First-principles data

amorphous InGaZnO4 cooled from the melt at 270 K/ps, O atom (bonded to 2 In and 2 Zn; 3.20 Å from the defect) at interstitial H (charge +1; as a hydroxyl; nearest metals Ga at 2.4 Å, In at 2.6 Å, In at 2.8 Å, Zn at 2.9 Å and Ga at 3.1 Å) by r2SCAN meta-GGA (remark: not checked against measurements; a learned potential made the glass; without the cell's charged background, about 0.2 eV higher per unit of positive charge; with the core hole its sign may differ) → initial-state chemical shift of the O 1s binding energy from its mean in the defect-free film -0.10 eV, change in the atom's initial-state O 1s binding energy on introducing the defect 0.08 eV